Simulation summary

A Cu_Ga center in GaN (gallium nitride) (charge 0, spin 1, about Cs symmetry, nucleus: Ga with 4 N at 1.91 to 1.95 Å, 3.22 Å from the atom with the most spin, mean of 2 alike) was studied in DD-PBE0 on HSE06 geometries (remark: the isotropic part lacks core polarization), where its ⁶⁹Ga isotropic hyperfine coupling equals -9.41 MHz and its Ga-69 dipolar hyperfine constant A_dip (A∥ = A_iso + 2A_dip) equals 0.67 MHz.
Within PBEsol on HSE06 geometries, the F_O–V_Ga center in β-gallium oxide (space group #12) (charge -1, spin 1/2, on the Ga site with 4 O at a mean 1.84 Å and the O site with 3 Ga at a mean 1.91 Å, about Cs symmetry, nucleus: Ga with 4 O at 1.82 to 1.86 Å, 4.28 Å from the atom with the most spin) (remark: the isotropic part lacks core polarization) is found to have a ⁶⁹Ga isotropic hyperfine coupling of -7.59 MHz and a Ga-69 dipolar hyperfine constant A_dip (A∥ = A_iso + 2A_dip) of 0.49 MHz.
Within DD-PBE0 on HSE06 geometries, a Li_Zn center in InGaZnO4 (IGZO) (space group #10) (Ga and Zn ordered in rows, charge 0, spin 1/2, about C1 symmetry, nucleus: Ga with 5 O at 1.87 to 2.12 Å, 1.91 Å from the atom with the most spin) (remark: the isotropic part lacks core polarization) is found to have a ⁶⁹Ga isotropic hyperfine coupling of -81.9 MHz and a Ga-69 dipolar hyperfine constant A_dip (A∥ = A_iso + 2A_dip) of -1.10 MHz.